First-principles data

We ran ωB97X-D3(BJ) on the reactant complex of the gas-phase protolysis Ti(N(CH3)2)4 + HCOOH → Ti(N(CH3)2)3(HCOO) + HN(CH3)2 (singlet) and found that its Ti-N distance (bond that the reaction breaks) is 2.00 Å, its Ti-N Mayer bond order (bond that the reaction breaks) is 0.67, its H-O distance (bond that the reaction breaks) is 1.04 Å, its H-O Mayer bond order (bond that the reaction breaks) is 0.79, its Ti-O distance (bond that the reaction forms) is 3.72 Å and its Ti-O Mayer bond order (bond that the reaction forms) is 0.07.

When 2L HfS2 with antiparallel AbC-AcB stacking order (under a vertical pressure of 2 GPa, sites lettered from the bottom, anions in capitals) is calculated with HSE06 on r2SCAN+rVV10 geometries (remark: not checked against measurements), the valence band maximum relative to the vacuum above (at Γ) is -6.971 eV, the share of the valence band maximum on layer 1 from the bottom is 57 %, the share of the valence band maximum on layer 2 from the bottom is 42 %, the conduction band minimum relative to the vacuum above (at M) is -4.941 eV, the share of the conduction band minimum on layer 1 from the bottom is 42 % and the share of the conduction band minimum on layer 2 from the bottom is 58 %.

When Al/Ni-terminated NiAl(110) with one Al atom 4.2 Å below the surface replaced by In is calculated with RPBE on rescaled rev-vdW-DF2 geometries (remark: the same calculation in rev-vdW-DF2 missed its lab check on pure metals), the substitution energy (In taken from gaseous InH3 minus 3/2 H2, Al returned to solid Al) is -0.13 eV.

When initially bare, fully dehydroxylated (siloxane-bridged) α-quartz SiO2(0001) after loss of 1.4 O/nm² and uptake of 2 F per O lost (1.44 nm² cell) is calculated with r2SCAN+rVV10 (remark: from a provisional projection), the mean ICOHP of the intact back bonds to O before the modification (surface Si bonded to 1 F of the added atoms) is -9.12 eV and the mean ICOHP of the intact back bonds to O after the modification (surface Si bonded to 1 F of the added atoms) is -9.17 eV.

We ran r2SCAN meta-GGA on an O atom (bonded to 2 In, 1 Ga and 1 Zn; 2.74 Å from the defect) at an O vacancy (charge +2; the missing O was bonded to 1 In, 1 Ga and 1 Zn; nearest metals In at 2.2 Å, Zn at 2.7 Å, Ga at 2.8 Å, Zn at 3.0 Å and Zn at 3.2 Å) in amorphous InGaZnO4 of low density (5.24 g/cm³) (remark: not checked against measurements; a learned potential made the glass; without the cell's charged background, about 0.2 eV higher per unit of positive charge; with the core hole its sign may differ) and found that its initial-state O 1s binding-energy shift (relative to its element's mean in the defect-free film) is 0.35 eV and its initial-state O 1s binding-energy shift (relative to the same atom without the defect) is 0.25 eV.

When interstitial H near the a-Al2O3/a-InGaZnO4 interface (1.7 Å into the amorphous InGaZnO4 from interface 2, bonded to 1 O at charge +1, bonded to 1 In at charge -1) is calculated with r2SCAN meta-GGA (remark: one site in one model; one charge is only metastable; the glass itself may hold the carrier; the same calculation in HSE06 missed its lab check), the transition level above valence band of amorphous InGaZnO4 (+1/-1) is 2.39 eV.

We ran ωB97M-V/SMD//B3LYP-D4 on the second transition state of Si-Ge bond breaking during aqueous etching of SiGe with HF (modeled by the SiH2(OH)-Ge(SiH3)3 cluster) (3 further explicit waters, etchant at 1 mol/L, associative path; at this point: Si-Ge breaks) (remark: the vibrations don't confirm a saddle) and found that its Si-Ge Wiberg bond order (bond to the leaving group) is 0.09, its intrinsic atomic orbital charge on the central Si is 1.42 e and its intrinsic atomic orbital charge on the leaving Ge is -0.61 e.

We ran transition-state theory on r2SCAN+rVV10 on one HCl molecule in amorphous silicon oxycarbide with 9% C and no H (modelled as Si42C10O64) (at one cell's bottleneck, in a ring of 12 Si, 1 C and 11 O atoms, centred 2.72 Å from the nearest atom of the undisturbed glass, closest contact H to O 1.94 Å) (remark: not checked against measurements; the glass is a bond-switching model; may hold only below about 10^4 Pa; for the intact gas, which may also react with the glass; the top is approximate, as no saddle converged; uncertain by an order of magnitude or more; a real film may be far more permeable) and found that its log10 of the permeability in mol/(m s Pa) (that cell's, dilute gas, 25 °C) is -13.1.

We ran ωB97M-V//r2SCAN+rVV10 on Si(OEt)4 adsorbed on bare InP(110) (coverage 0.68 per nm², intact) (remark: the same calculation in r2SCAN+rVV10 missed its lab check) and found that its adsorption energy (negative if bound) is -1.66 eV.

We ran HSE06 hybrid DFT on Sn on Si's site next to a vacancy of Si in diamond cubic Si [Fd-3m] (net spin 1 μB at charge -1 and 0 μB at charge -2) (remark: it has rearranged away from the named sites; such energies were too low in their lab check) and found that its vertical emission energy if radiative (electron capture at charge -1) is 0.14 eV, its vertical photoionization energy (electron release from charge -2) is 0.25 eV, its vertical emission energy if radiative (hole capture at charge -2) is 0.89 eV and its vertical photoionization energy (hole release from charge -1) is 0.99 eV.

When a free-standing fluorite-type CeO2 (Fm-3m) nanosheet with (111) faces and 5 cation layers (with 3 H2O taken up on each face per 51 Å² cell) is calculated with PBEsol on r2SCAN+rVV10 geometries (remark: not checked against measurements; sensitive to the arrangement of H), the magnitude of the difference between its faces' vacuum levels is 0.42 eV.

When an In atom (with a share of the trapped electrons; neighbours O at 2.16, 2.17, 2.20 and 2.25 Å; H at 2.32 Å; nearest metal In at 2.88 Å; 2.04 Å from the defect) at an O vacancy holding one H (charge -1; as H on metal; the missing O was bonded to 2 In, 1 Ga and 1 Zn; nearest metals Zn at 1.9 Å, In at 2.0 Å, In at 2.5 Å, Ga at 2.6 Å and Zn at 3.2 Å) in amorphous In-Ga-Zn oxide (In:Ga:Zn = 2:1:2) is calculated with r2SCAN meta-GGA (remark: such values missed their lab check, which had only other elements; a learned potential made the glass; metals trap two of the electrons, and in HSE06 such forms are almost never as stable as charge +1), the quadrupole coupling C_Q of ¹¹⁵In is 253 MHz and the field-gradient asymmetry η is 0.36.